Calculated properties

## NaCuH3 (I4/mmm, no. 139)
r2SCAN results
density: 3.57 g/cm^3
atomisation energy per atom: 2.48 eV/atom
D(EF): 0.107 per eV per atom

## Ti4Au2C2N (P-3m1, no. 164)
r2SCAN results
density: 9.21 g/cm^3
energy above the convex hull of competing phases: 28 meV atom⁻¹
atomisation energy per atom: 6.10 eV/atom
D(EF): 0.63 per eV per atom

## NbRh (P4/mmm, no. 123)
r2SCAN results
density: 10.40 g/cm^3
energy above the convex hull of competing phases: -3 meV atom⁻¹
atomisation energy per atom: 6.39 eV/atom
D(EF): 0.79 per eV per atom

## Cr3GeC (Cmcm, no. 63)
r2SCAN results
density: 6.77 g/cm^3
energy above the convex hull of competing phases: -6 meV atom⁻¹
atomisation energy per atom: 4.43 eV/atom
D(EF): 0.45 per eV per atom

## SrPt3Al2 (P6/mmm)
r2SCAN results
density: 11.03 g/cm^3
energy above the convex hull of competing phases: -37 meV atom⁻¹
atomisation energy per atom: 5.44 eV/atom
D(EF): 0.22 per eV per atom

## NaAlSiO4 (I-4, no. 82)
PBEsol results
density: 2.53 g/cm^3
expt.: NaAlSiO4 (nepheline, hexagonal, P63): density = 2.619 g/cm³

## La2NiO4 (Immm, no. 71)
r2SCAN+U results
density: 6.55 g/cm^3
energy above the convex hull of competing phases: 88 meV atom⁻¹
expt.: La2NiO4 (Fmmm): density = 7.02 g/cm³ (powder, 298 K, from literature cell parameters, X-ray density)

## cubic LiZnSb
r2SCAN+rVV10 results
density: 5.12 g/cm^3
energy above the convex hull of competing phases: 15 meV atom⁻¹
atomisation energy per atom: 2.46 eV/atom
expt.: LiZnSb (GaGeLi type, P63mc): density = 5.222 g/cm³